First-principles data

As_Si at the (114)[1-10] symmetric tilt grain boundary in C11b WSi2, solute replacing Si at 0.7 Å from the GB plane, coverage of 1 atom per 0.82 nm² by DFT-r2SCAN (remark: not checked against measurements) → E_seg relative to a substitutional site in bulk WSi2 (negative if bound) -0.19 eV